First-principles data

At the MACE-MPA-0 (machine-learned potential) level, monoclinic Ba1 Hf1 O8 Sb2 [C2/m] shows a formation energy per atom of -2.26 eV/atom.
According to HSE06+D3, C12H10Cl2HgN2O4 [P-1] has a conduction-band effective mass of 4.82 m0.
At the DFT (PBEsol) level, rhombohedral Fe1 Rh4 Si2 [R-3m] shows a mean density of states in a window of roughly ±0.2 eV centred on E_F of 0.387 states/eV per atom, a spin polarization near E_F of -6.70 %, a largest local magnetic moment (spin contribution) of 3.032 μB, a magneto-crystalline anisotropy energy per atom (positive values indicate an easy axis) of 0.008 meV per atom, a uniaxial magnetocrystalline anisotropy constant K_u (positive for easy axis) of 0.092 MJ/m³ and a local orbital moment on the most magnetic species of 0.068 μB.
At the r²SCAN+D3(BJ) level, monoclinic C16H12O2 [P2_1] (remark: doubtful) shows a hole effective mass (harmonic mean over directions) of 3.329 m0.
At the DFT (PBEsol) level, monoclinic Cd1 Cu2 Se1 Sn1 Te3 [Cm] (uniaxial strain ε = -2% along [100]) shows a mean density of states in a window of roughly ±0.2 eV centred on E_F of 0.062 states/eV per atom, an E_strain of 1.994 meV per atom and a longitudinal stress in uniaxial tension (+) or compression (−) of -1.114 GPa.
At the DFT (PBEsol) level, tetragonal Ag1 Cr1 Ti2 [P4/mmm] (in the Zr2CrAg lattice) shows a bulk elastic modulus of 44 GPa.
At the r2SCAN meta-GGA level, orthorhombic ordered W0.75Mo0.25O3 [Pmmm] (under biaxial strain of +1.6% in the (010) plane) (remark: doubtful) shows a conduction-band effective mass of 0.26 m0.
At the r2SCAN meta-GGA level, rhombohedral C1 Mg1 N2 [R-3m] (uniaxial strain ε = -2% along [0001]) shows a conduction-band effective mass of 0.96 m0.